- PNO₂F₆ (space group C2/m, No. 12), +2% equibiaxial strain in (001), other strain components zero: BLYP+D3(BJ) energy relative to the unstrained cell 2.364 meV/atom, mean in-plane stress, positive in tension 1.521 GPa
- güggenite (Cu₂MgO₃), uniaxial [100] strain of -0.5%: optPBE-vdW energy relative to the unstrained cell 0.246 meV/atom, uniaxial stress, positive in tension -1.229 GPa
- rhombohedral CuScO₂, (11-20) in-plane biaxial strain of +1.5%: r2SCAN energy relative to the unstrained cell 5.688 meV/atom, mean in-plane stress, positive in tension 4.945 GPa
- scandium tantalum carbide ScTaC₂ (space group Pmmn, No. 59), uniaxial [100] strain of -2%: SevenNet-0 (machine-learned potential) energy relative to the unstrained cell 4.530 meV/atom, uniaxial stress, positive in tension -5.879 GPa
- Cr3Se4 (space group P-1), +3% biaxial strain in the (001) plane: PET-OMat-S (machine-learned potential) (remark: doubtful) energy relative to the unstrained cell 11.45 meV/atom, mean in-plane stress, positive in tension 2.982 GPa
- Sc5AgS8 (space group F-43m), +1% biaxial strain in the (111) plane: r2SCAN energy relative to the unstrained cell 1.511 meV/atom, mean in-plane stress, positive in tension 1.170 GPa
- Sn₆Ge₅Si (space group P3m1, No. 156), (0001) in-plane biaxial strain of -1.6%: r2SCAN (remark: doubtful) energy relative to the unstrained cell 5.620 meV/atom
- Ta2NbMo3 (space group I4/mmm), -0.75% biaxial strain in the (001) plane: MACE-MPA-0 (machine-learned potential) energy relative to the unstrained cell 3.226 meV/atom, mean in-plane stress, positive in tension -4.075 GPa
- GeAs₄STe₆ (space group P-3m1, No. 164), (0001) in-plane biaxial strain of +1%: SCAN+rVV10 energy relative to the unstrained cell 1.597 meV/atom, mean in-plane stress, positive in tension 0.997 GPa
- Ga₆AsP₅ (space group C222, No. 21), uniaxial [010] strain of -0.8%: r2SCAN energy relative to the unstrained cell 0.431 meV/atom, uniaxial stress, positive in tension -0.802 GPa
- Cd₄Pb₆Se₄TeS₅ (space group Pm, No. 6), uniaxial [100] strain of -4.5%: PBEsol energy relative to the unstrained cell 9.857 meV/atom, uniaxial stress, positive in tension -2.707 GPa
- rubidium potassium silver antimonide Rb₂KAg₃Sb₂ (space group R-3m, No. 166), +2% equibiaxial strain in (10-10), other strain components zero: PBEsol energy relative to the unstrained cell 3.530 meV/atom, mean in-plane stress, positive in tension 0.868 GPa
- NbP₂ (niobium diphosphide) (space group C2/m, No. 12), -3% equibiaxial strain in (010), other strain components zero: r2SCAN energy relative to the unstrained cell 43.28 meV/atom, mean in-plane stress, positive in tension -15.32 GPa
- Pb7SSe4Te2 (space group R-3m), +1.6% uniaxial strain along [11-20]: GFN1-xTB (tight binding) energy relative to the unstrained cell 1.325 meV/atom, uniaxial stress, positive in tension 1.009 GPa
- chalcopyrite cadmium tin diarsenide (space group I-42d, No. 122), uniaxial [100] strain of -1%: PBEsol energy relative to the unstrained cell 0.395 meV/atom, uniaxial stress, positive in tension -0.411 GPa
- RuCoCuAl intermetallic (space group P4mm, No. 99), shear strain of +4.5% between the [001] and [110] directions: PET-OMat-S (machine-learned potential) energy relative to the unstrained cell 10.27 meV/atom, shear stress 5.897 GPa